When PdHfGe [P4/nmm, no. 129] is calculated with PET-OMAD-S (machine-learned potential), the volume is 17.6 Å³ per atom.